DFT results

According to GGA-PBEsol, a sheet of aluminium antimonide (AlSb) has a density of states within about 0.2 eV of the Fermi level of 0.506 states/eV per atom.